Simulation summary

Q: What does rev-vdW-DF2 give for an ordered monolayer of the sulfonic acid C18H38O3S (R-SO3H → RSO3* + ½ H2, R = octadecyl) on bare Mo(110) (4.09 molecules per nm², 2 per cell)?
A: The number of gauche bonds in the tails is 0 per cell, the mean number of bonds to the surface is 3 per molecule and the mean bond length from the molecule's O to the surface's Mo is 2.26 Å.

Task: estimate the rev-vdW-DF2 result for an ordered monolayer of the sulfonic acid C8H18O3S (R-SO3H → RSO3* + H*, R = octyl, H* on a surface anion) on bare α-Al2O3(0001) (3.41 molecules per nm², 2 per cell).
Answer: number of gauche bonds in the tails 0 per cell, mean number of bonds to the surface 1.5 per molecule and mean bond length from the molecule's O to the surface's Al 1.83 Å

Q: What does rev-vdW-DF2 give for an ordered monolayer of the amine C4H11N (R-NH2 → RNH2*, R = butyl) on pristine (0001) facet of Co (5.44 molecules per nm², 2 per cell)?
A: The number of gauche bonds in the tails is 0 per cell, the mean number of bonds to the surface is 1 per molecule and the mean bond length from the molecule's N to the surface's Co is 2.14 Å.

Task: estimate the rev-vdW-DF2 result for an ordered monolayer of the sulfonic acid C18H38O3S (R-SO3H → RSO3* + H*, R = octadecyl, H* on a surface anion) on pristine anatase TiO2(101) (3.45 molecules per nm², 2 per cell).
Answer: number of gauche bonds in the tails 0 per cell, mean number of bonds to the surface 1.5 per molecule and mean bond length from the molecule's O to the surface's Ti 2.06 Å

Q: What does rev-vdW-DF2 give for an ordered monolayer of the alkyne C14H26 (R-C≡CH → RCC* + ½ H2, R = dodecyl) on pristine (0001) facet of Ru (3.97 molecules per nm², 1 per cell)?
A: The number of gauche bonds in the tails is 0 per cell, the mean number of bonds to the surface is 6 per molecule and the mean bond length from the molecule's C to the surface's Ru is 2.18 Å.

Task: estimate the rev-vdW-DF2 result for an ordered monolayer of the alcohol C18H38O (R-OH → RO* + H*, R = octadecyl, H* on a surface anion) on unmodified Cu2O (111) surface (4.84 molecules per nm², 3 per cell) (remark: a non-stoichiometric surface may be more stable; not every molecule is bonded to the surface; protons moved, so the layer isn't quite the equation's product; includes a rearrangement of the surface).
Answer: number of gauche bonds in the tails 0 per cell, mean number of bonds to the surface 0.67 per molecule and mean bond length from the molecule's O to the surface's Cu 1.93 Å

Task: estimate the rev-vdW-DF2 result for an ordered monolayer of the carboxylic acid C13H26O2 (R-COOH → RCOO* + ½ H2, R = dodecyl) on pristine (110) facet of W (3.54 molecules per nm², 1 per cell) (remark: a carboxylate has bent over, and binds through its carbon too; a packing with broken molecules is lower, so the layer may not last).
Answer: number of gauche bonds in the tails 0 per cell, mean number of bonds to the surface 6 per molecule, mean bond length from the molecule's O to the surface's W 2.18 Å and mean bond length from the molecule's C to the surface's W 2.47 Å

Task: estimate the rev-vdW-DF2 result for an ordered monolayer of the thiol C11H24OS (R-SH → RS* + ½ H2, R = 11-hydroxyundecyl) on pristine (111) facet of Cu (5.21 molecules per nm², 2 per cell) (remark: without the metal adatoms that real thiolates bind).
Answer: number of gauche bonds in the tails 0 per cell, mean number of bonds to the surface 3 per molecule and mean bond length from the molecule's S to the surface's Cu 2.40 Å

Task: estimate the rev-vdW-DF2 result for an ordered monolayer of the aminosilane C14H16F17NSi (O-H* + R-SiMe2(NMe2) → O-SiMe2R* + HNMe2, R = 1H,1H,2H,2H-perfluorodecyl) on α-quartz SiO2(0001) with 9.7 geminal silanols per nm² (1.95 molecules per nm², 2 per cell).
Answer: number of gauche bonds in the tails 0 per cell, mean number of bonds to the surface 1 per molecule and mean bond length from the molecule's Si to the surface's O 1.70 Å

Task: estimate the rev-vdW-DF2 result for an ordered monolayer of the thiol C11H22S (R-SH → RS* + H*, R = undec-10-enyl, H* on a surface anion) on bare (001) surface of the monoclinic polymorph of WO3 (3.69 molecules per nm², 2 per cell) (remark: protons moved, so the layer isn't quite the equation's product).
Answer: number of gauche bonds in the tails 0 per cell, mean number of bonds to the surface 1 per molecule and mean bond length from the molecule's S to the surface's W 2.86 Å

Q: What does rev-vdW-DF2 give for an ordered monolayer of the thiol C8H18S (R-SH → RS* + ½ H2, R = octyl) on unmodified TiN (100) surface (3.74 molecules per nm², 1 per cell)?
A: The number of gauche bonds in the tails is 0 per cell, the mean number of bonds to the surface is 1 per molecule and the bond length from the molecule's S to the surface's Ti is 2.40 Å.

Task: estimate the rev-vdW-DF2 result for an ordered monolayer of the alkyne C12H5F17 (Si-H* + R-C≡CH → Si-CH=CHR*, R = 1H,1H,2H,2H-perfluorodecyl) on H–Si(111) (one H on each surface Si) (2.61 molecules per nm², 1 per cell).
Answer: number of gauche bonds in the tails 0 per cell, mean number of bonds to the surface 1 per molecule and bond length from the molecule's C to the surface's Si 1.87 Å

Task: estimate the rev-vdW-DF2 result for an ordered monolayer of the phosphonic acid C12H27O3P (R-PO(OH)2 → RPO3H* + H*, R = dodecyl, H* on a surface anion) on bare (001) surface of the monoclinic polymorph of HfO2 (2.53 molecules per nm², 2 per cell) (remark: protons moved, so the layer isn't quite the equation's product; includes a rearrangement of the surface).
Answer: number of gauche bonds in the tails 0 per cell, mean number of bonds to the surface 4 per molecule and mean bond length from the molecule's O to the surface's Hf 2.25 Å

Q: What does rev-vdW-DF2 give for an ordered monolayer of the phosphonic acid C18H39O3P (R-PO(OH)2 → RPO3H* + ½ H2, R = octadecyl) on pristine (110) facet of Ta (5.21 molecules per nm², 2 per cell)?
A: The number of gauche bonds in the tails is 0 per cell, the mean number of bonds to the surface is 3.5 per molecule and the mean bond length from the molecule's O to the surface's Ta is 2.34 Å.

Q: What does rev-vdW-DF2 give for an ordered monolayer of the thiol C12H26S (R-SH → RS* + H*, R = dodecyl, H* on a surface anion) on bare rutile SnO2(110) (3.11 molecules per nm², 2 per cell) (remark: sensitive to the slab's thickness)?
A: The number of gauche bonds in the tails is 0 per cell, the mean number of bonds to the surface is 1 per molecule and the mean bond length from the molecule's S to the surface's Sn is 2.50 Å.

Task: estimate the rev-vdW-DF2 result for an ordered monolayer of the amine C8H19N (R-NH2 → RNH2*, R = octyl) on bare (-111) surface of the monoclinic polymorph of ZrO2 (4.51 molecules per nm², 2 per cell).
Answer: number of gauche bonds in the tails 0 per cell, mean number of bonds to the surface 1 per molecule and mean bond length from the molecule's N to the surface's Zr 2.46 Å